Calculated properties

Task: estimate the DFT (r2SCAN) result for tetragonal La₃PdIn₁₁ in #123.
Answer: real part of the dielectric function at 633 nm -17 and imaginary part of the dielectric function at 633 nm 26

Q: What does DFT (r2SCAN) give for tetragonal Sr₂Au₃In₄Ga in #115?
A: The real part of the dielectric function at 633 nm is -14 and the imaginary part of the dielectric function at 633 nm is 15.